First-principles data

crystal  symmetry  case  theory  result
K2PtSe2  Immm  +0.75% shear strain between [100] and [010]  PET-MAD-S 1.6+D3(BJ) (machine-learned potential)  elastic strain energy 0.105 meV atom⁻¹; shearing stress 0.173 GPa
Ga2In2SSe3  #6  biaxially strained by -3% in the (001) plane  r²SCAN+D3(BJ)  elastic strain energy 16.17 meV atom⁻¹; mean biaxial stress (tension positive) -3.462 GPa
SnGe3  P-4m2  +0.5% biaxial strain in the (001) plane  PET-OMAD-S (machine-learned potential)  elastic strain energy 0.316 meV atom⁻¹; mean biaxial stress (tension positive) 0.403 GPa
moganite (silicon(IV) oxide)  -  biaxially strained by +3% in the (100) plane, cell otherwise fixed  TM  elastic strain energy 3.513 meV atom⁻¹; mean biaxial stress (tension positive) 1.865 GPa
BiTlAg2Cl6  #146  biaxially strained by +1% in the (0001) plane  vdW-DF3-opt1  elastic strain energy 0.323 meV atom⁻¹; mean biaxial stress (tension positive) 0.208 GPa
wurtzite ZnTe  P63mc  +3% uniaxial strain along [0001]  r²SCAN+D3(BJ)  elastic strain energy 6.747 meV atom⁻¹; uniaxial stress (tension positive) 2.776 GPa
AlB4N5  #82  biaxially strained by +4.5% in the (001) plane  rSCAN  elastic strain energy 53.12 meV atom⁻¹; mean biaxial stress (tension positive) 26.87 GPa
tetragonal KN3  I4/mcm  -2% uniaxial strain along [100]  DFT (LDA)  elastic strain energy 0.958 meV atom⁻¹; uniaxial stress (tension positive) -1.031 GPa
In3GaSe4  R3m  +1.6% uniaxial strain along [11-20]  MACE-MPA-0+D3(BJ) (machine-learned potential)  elastic strain energy 1.310 meV atom⁻¹; uniaxial stress (tension positive) 0.895 GPa
Zn3MgSe3Te  #38  biaxially strained by +1.5% in the (001) plane  PET-OMAD-S (machine-learned potential)  elastic strain energy 2.018 meV atom⁻¹; mean biaxial stress (tension positive) 0.860 GPa
BN (boron nitride)  #216  shear strain of +1.5% between the [110] and [001] directions  DFT (r2SCAN)  elastic strain energy 1.929 meV atom⁻¹; shearing stress 7.010 GPa
SiGe  Fmmm  -1.5% biaxial strain in the (001) plane  GFN1-xTB (tight binding)  elastic strain energy 4.043 meV atom⁻¹; mean biaxial stress (tension positive) -1.788 GPa
Ag2HgBr2I2  P1  -0.75% biaxial strain in the (010) plane  DFT (r2SCAN)  elastic strain energy 0.195 meV atom⁻¹; mean biaxial stress (tension positive) -0.112 GPa
Co2Fe3  C2/m  +1.2% biaxial strain in the (001) plane  PET-OMat-S (machine-learned potential)  elastic strain energy 3.653 meV atom⁻¹; mean biaxial stress (tension positive) 4.191 GPa
CdTe (cadmium(II) telluride)  -  shear strain of +0.75% between the [110] and [001] directions  PET-OMAD-S (machine-learned potential)  elastic strain energy 0.102 meV atom⁻¹; shearing stress 0.135 GPa
GaBP2  #160  biaxially strained by +1.5% in the (10-10) plane, cell otherwise fixed  DFT (LDA)  elastic strain energy 6.285 meV atom⁻¹; mean biaxial stress (tension positive) 4.332 GPa